- amorphous phase of InGaZnO4 (3 K/ps quench), O atom (bonded to 1 In and 2 Ga at 1.87 to 2.07 Å), quenched structure 5, no defects: LAK on r²SCAN geometries (remark: such values missed their lab check; a learned potential made the glass) NQCC C_Q for ¹⁷O 4.89 MHz
- monoclinic HfO2, Ni-for-Hf substitution, charge -1, spin 1/2, about C1 symmetry, nucleus: O with 3 Hf at 2.13 to 2.30 Å and 1 Ni at 2.22 Å, 2.22 Å from the atom with the most spin: HSE06 hybrid DFT (remark: the ground state is unsure) oxygen-17 hyperfine interaction tensor eigenvalue closest to zero -5.05 MHz, intermediate-magnitude principal value of the ¹⁷O hyperfine tensor -8.56 MHz, ¹⁷O A-tensor eigenvalue of largest magnitude -9.50 MHz, core-polarisation term of the isotropic ¹⁷O HFCC -1.70 MHz
- diamond cubic Si [Fd-3m], Ge on Si's site next to Sn on Si's site, charge 0, atom: Si with 3 Si at 2.34 Å and 1 Sn at 2.53 Å, 2.5 Å from the defect: r²SCAN ΔSCF (remark: such values missed their lab check; one k-point can split like atoms by about 0.3 eV; the frozen core may make Si's shifts 10 to 20% too large) Si 2p core-level shift (CLS) referenced to the ideal bulk crystal -0.16 eV, initial-state contribution to the Si 2p core-level shift relative to the perfect crystal -0.11 eV, screening contribution to the Si 2p binding-energy shift with respect to the pristine crystal -0.05 eV
- (0001) face of beta-Si3N4 carrying 6.0 NH2 and 6.0 NH groups per square nanometer, etch step (*N)2(*NH)Si(OCH3) + HF(g) + H2O(g) → (*N)2(*NH)SiF + CH3OH(g) + H2O(g) (HF replacing OCH3, with H2O as the proton's relay), 1.50 nm² slab model: r²SCAN+rVV10 calculated band gap of the thin slab before the reaction step, including surface states 3.76 eV, calculated E_g of the thin slab at the TS, surface states included 3.82 eV, calculated E_g (thin slab with surface states, after the step, any gaseous product desorbed) 3.85 eV
- S monovacancy in 4% biaxially tensile-strained freestanding single-layer 2H-WS2: HSE06 hybrid DFT (remark: such sites, shapes and spins missed their lab check) total spin moment, charge state 0 0.0 μB, total spin moment, charge state -1 1 μB
- reaction Ti(NH2)(Cp)* + H* → Ti(NH2)* + CpH* on N/Ti-terminated TiN(100): harmonic transition-state theory on optB88-vdW//rev-vdW-DF2 (remark: the same calculation in rev-vdW-DF2 missed its lab check on barriers; only an estimate, as no saddle converged) log10 of the reverse rate coefficient in s⁻¹ per surface site at 300 °C, for unit coverages of the reacting species 12.1
- Al-substituting Mo at the [001] symmetric tilt Σ5 (310) grain boundary in CsCl-type NiAl, replacing the most tightly squeezed aluminum atom, one solute atom for every 0.78 nm²: r2SCAN meta-GGA (remark: not checked against measurements) E_seg vs. substitutional solute in bulk NiAl (E_seg < 0: segregation favored) -0.21 eV
- HCl-modified hydroxylated α-cristobalite SiO2(101), starting from 4.9 single silanols per nm² and adsorbing 1.2 HCl per nm², removal of one surface atom as H2O(g), A = 1.63 nm² per surface cell: r²SCAN+rVV10 (remark: not checked against measurements; an upper bound) E_rem, lowest value among the sites found, any ligands sourced from the surface 0.86 eV